Simulation summary

At the LDA level, HfSTe [P3m1] shows a density of states within about 0.2 eV of the Fermi level of 0.243 states/eV per atom and a mean Fermi velocity of 3.962 10⁵ m/s. At the PET-MAD-S 1.6 (machine-learned potential) level, Cd2H3F [Pn-3m] (remark: doubtful: the cell and its end members may not have kept one structure) shows an energy of mixing from CdF2 and CdH2 in the Fm-3m structure of 63.65 meV/atom. At the PBE+D3 level, a S-for-Sb substitution (SSb) (next to 1 Cd and 3 Sn) in CdSnSb2 [R3m] (substitution level 1/14) shows a density of states within about 0.4 eV of the Fermi level of 0.297 states/eV per atom. According to vdW-DF-cx, a sheet of Bi2Sb2SeTe5 [Pm] (2 layers) (remark: doubtful) has an ionization potential of 5.16 eV. At the LDA level, a neutral Mo vacancy (site 2 of 2) in W2Mo2S5Se3 [P3m1] (36-atom cell) (remark: doubtful) shows a net spin moment of the cell of 0.074 μB. At the HSE06 level, a corundum-type In2O3(0001) slab (slab thickness = 4.8 Å) shows an electron affinity of 3.90 eV. Measurements on In2O3 (Ia-3) find an electron affinity of 4.5 eV. At the LDA level, WSSe [R3m] shows a formation energy of -0.82 eV/atom. According to SevenNet-l3i5 (machine-learned potential), GeSi2 [P3m1] has a volume of 21.4 Å³/atom. According to r2SCAN+D3(BJ), an isolated sheet of GaSe [C2/m] (thickness 1 layer) has an electron effective mass of 0.27 m_e. According to r2SCAN+rVV10, a Co2Cu(001) slab [P2/m] (slab thickness = 12.1 Å) has a work function of 5.02 eV. At the PBE level, SnSi2O6 [C2] shows a formation energy of -2.23 eV/atom. At the optB88-vdW level, Pt substituting for Ni in CoNiSi4 [R-3m] (1 in 4) (remark: doubtful: it includes the strain energy of another functional's geometry) shows a substitution energy of 0.16 eV.